First-principles data

When a surface Mg atom (bonded to 5 O; 2.2 Å below the adsorbate-free surface's top heavy atom) beside intact adsorbed ZrCl4 on MgO(100) (clean surface) (coverage 0.71 per nm²) is calculated with r2SCAN ΔSCF on r2SCAN+rVV10 geometries (remark: its lab check passed, but had no case like this; its calibration, in a metal, may not carry over; a bond of the surface opens), the binding energy E$_b$ of the magnesium 2p3/2 level with respect to the vacuum level of the surface without adsorbates (calibrated to one measured line) is 53.63 eV.